Simulation summary

Calculations on RbBa2TaO5 (Immm) with SevenNet-l3i5 (machine-learned potential) yield a mean atomic volume of 18.5 A^3/atom.
With r²SCAN+D3(BJ), we obtain for ordered In0.75Ga0.25Se0.5S0.5 (R3m) a mean atomic volume of 26.7 A^3/atom.
Calculations on TiSnPtTe6 (P3m1) with r²SCAN+D3(BJ) yield a mean atomic volume of 28.4 A^3/atom.
Calculations on BeZnCd4Se6 (Cm) with PET-OMAD-S (machine-learned potential) yield a mean atomic volume of 24.8 A^3/atom.